Computed values

r2SCAN predicts that MgZnO2 (C222) has a softest optical mode frequency at q = 0 (negative if unstable) of 133.2 cm⁻¹, an average κL at 300 K of 27.90 W m-1 K-1 and a lattice thermal conductivity (κxx + κyy + κzz)/3 at 300 K with one isotope per element of 29.65 W m-1 K-1. PBEsol predicts that Ta₂Ni (P4/nmm) has a softest optical mode frequency at q = 0 (negative if unstable) of 78.31 cm⁻¹. Experimentally, unstrained MgSiO3 (enstatite, Pbca) has a thermal conductivity of 4.34 W/(m K) (293 K). r2SCAN predicts that MgSiO₃ post-perovskite (uniaxial strain ε = +1% along [010]) has a softest optical mode frequency at q = 0 (negative if unstable) of 196.9 cm⁻¹, an average κL at 300 K of 15.47 W m-1 K-1 and a lattice thermal conductivity (κxx + κyy + κzz)/3 at 300 K with one isotope per element of 15.71 W m-1 K-1. PBEsol gives SrFe₂S₄ (I4/m) (lattice fixed to that of BaFe₂S₄) a softest optical mode frequency at q = 0 (negative if unstable) of -43.45 cm⁻¹.